Simulation summary

CoNi8 (I4/mmm); vdW-DF2; ΔH_f 0.0 eV per atom
ordered Cs0.2K0.8H (C2/m); PET-MAD-S 1.6 (machine-learned potential); ΔH_f -0.3 eV per atom
AgAuInPd (Pmmm); DFT (PBEsol); ΔH_f -0.3 eV per atom
BeNaP (P63/mmc); DFT (r2SCAN); ΔH_f -0.6 eV per atom
ordered Cd0.75Hg0.25S0.5Se0.5 (P3m1); DFT (r2SCAN); ΔH_f -0.7 eV per atom
Mg5P4Sr (P-3m1); DFT (r2SCAN); ΔH_f -1.0 eV per atom
As2Ba2NiZn (P-6m2); r2SCAN+rVV10; ΔH_f -0.9 eV per atom
ordered In0.4Ga0.4Al0.2Sb (I-4m2); DFT (r2SCAN); ΔH_f -0.2 eV per atom
Ga2HgSe2Te2 (C2); DFT (r2SCAN); ΔH_f -0.5 eV per atom
Cu7Te (Fm-3m); vdW-DF3-opt1; ΔH_f 0.2 eV per atom
ordered Mg0.5Zn0.5S (I-42d); PBEsol+D3; ΔH_f -1.3 eV per atom
ordered Ba0.2Ca0.8O (C2/m); SCAN+rVV10 (remark: doubtful: it includes the strain energy of another functional's geometry); ΔH_f -3.2 eV per atom
O7Ti2Tl2 (C2/m); DFT (r2SCAN); ΔH_f -2.1 eV per atom
AcAlTe2 (P21/m); DFT (r2SCAN); ΔH_f -1.2 eV per atom
Co5Ni (P2/m); r2SCAN+rVV10; ΔH_f 0.0 eV per atom
GeIn3La2 (Pmm2); hybrid DFT (HSE06); ΔH_f -0.7 eV per atom
GeSb2Se4 (R-3m); rev-vdW-DF2 (remark: doubtful: it includes the strain energy of another functional's geometry); ΔH_f -0.3 eV per atom
AuPtSr4 (P4/mmm); PET-OMat-S (machine-learned potential); ΔH_f -0.6 eV per atom
IrLiPSc (F-43m); hybrid DFT (HSE06) (remark: doubtful: it includes the strain energy of another functional's geometry); ΔH_f -0.9 eV per atom
TlMnF6 (R-3); DFT (r2SCAN); ΔH_f -2.4 eV per atom
V3Zr (Fm-3m); PET-MAD-S 1.6 (machine-learned potential); ΔH_f 0.2 eV per atom
ordered Hg0.25Mg0.25Zn0.5Se0.25Te0.75 (Pm); DFT (r2SCAN); ΔH_f -0.6 eV per atom
AsNiZn (F-43m); DFT (PBEsol); ΔH_f -0.3 eV per atom
ScSi2NbO8 (I-4m2); LAK (remark: doubtful: it includes the strain energy of another functional's geometry); ΔH_f -3.2 eV per atom